Within r2SCAN meta-GGA, a (0001)-oriented In6IrO12 surface (R-3, #148) is found to have a surface energy of 0.79 J/m². a (012)-oriented pyroxene-type BiGaO3 surface was studied in r2SCAN meta-GGA, where its surface energy equals 0.65 J/m². Within r2SCAN meta-GGA, the (001) surface of Ba4Mn2TaSbO11F (Cmc21) (remark: may be polar) is found to have a surface energy of 1.09 J/m². Within r2SCAN meta-GGA, a (01-12)-oriented Al3O3N surface (R-3m, #166) (remark: may be polar) is found to have a surface energy of 1.98 J/m². a (011)-oriented NbNiSi surface (Cmcm, #63) was studied in r2SCAN meta-GGA, where its surface energy equals 2.77 J/m². Within DFT (PBEsol), a (11-20)-oriented Fe15Ni17 surface (R-3m, #166) is found to have a surface energy of 2.64 J/m². a (110)-oriented MnPdGa4 surface (I4/mmm, #139) was studied in r2SCAN meta-GGA (remark: perhaps lowered by a distortion), where its surface energy equals 0.89 J/m². Within r2SCAN meta-GGA, a (11-22)-oriented KTlBiF6 surface (P3, #143) is found to have a surface energy of 0.35 J/m². a (101)-oriented Rb3AuO surface (Pnma, #62) was studied in r2SCAN meta-GGA, where its surface energy equals 0.18 J/m². a (110)-oriented Ti9In3O2 surface (C2/m, #12) was studied in r2SCAN meta-GGA, where its surface energy equals 1.66 J/m². a (0001)-oriented AgSbTe surface (P-3m1, #164) was studied in r2SCAN+rVV10, where its surface energy equals 0.22 J/m². a (10-11)-oriented Nb2W6Mn surface (P-3m1, #164) was studied in r2SCAN meta-GGA, where its surface energy equals 3.34 J/m².